r2SCAN meta-GGA run on Mg5Y (P6/mmm, No. 191) finished: number of interstitial electrons per formula unit = 4.89